Simulation summary

HSE06 on r²SCAN+rVV10 geometries gives Hf0.5Zr0.5O2 (polar orthorhombic Pca2₁) doped with Ba on 3.12% of the cation sublattice and charge-balanced by vacancies on 1.56% of O sites ((111) film at -2% biaxial strain, one quasi-random Zr16Hf15BaO63 cell, uniform polarization reversal with oxygen crossing the cation planes, through Pbcm) (remark: not checked against measurements) a ferroelectric switching barrier of 149.4 meV per formula unit.
r²SCAN+rVV10 predicts that Hf0.5Zr0.5O2 (polar orthorhombic, Pca2_1) with La on 6.25% of cation sites and O-site vacancies of which 1.56% of O sites are compensating and 1.56% uncompensated (stress-free, one quasi-random Hf15Zr15La2O62 cell, uniform polarization reversal through the tetragonal structure) (remark: not checked against measurements; an electronic state is unsure) has a ferroelectric switching barrier of 66.2 meV per formula unit and an energy difference between the reversed and initial states at fixed dopant positions of 51.2 meV per formula unit.
LDA gives polar orthorhombic (Pca21) ZrO2 with La on 12.5% of the cation sites and Mo on 6.25% of the cation sites (stress-free, one quasi-random Zr26La4Mo2O64 cell, uniform polarization reversal with oxygen crossing the cation planes, through Pbcm) (remark: not checked against measurements) a ferroelectric switching barrier of 138.6 meV per formula unit, an energy difference between the reversed and initial states at fixed dopant positions of 1.0 meV per formula unit and a Psp (half the switching charge along c) of 74.7 μC/cm².
PBEsol predicts that polar orthorhombic (Pca21) Hf0.5Zr0.5O2 with Ca on 3.12% of the cation sites and Ta on 6.25% of the cation sites (stress-free, one quasi-random Zr15Hf14Ta2CaO64 cell, uniform polarization reversal with oxygen crossing the cation planes, through Pbcm) (remark: not checked against measurements) has a ferroelectric switching barrier of 146.8 meV per formula unit, an energy difference between the reversed and initial states at fixed dopant positions of -0.6 meV per formula unit and a Psp (half the switching charge along c) of 66.9 μC/cm².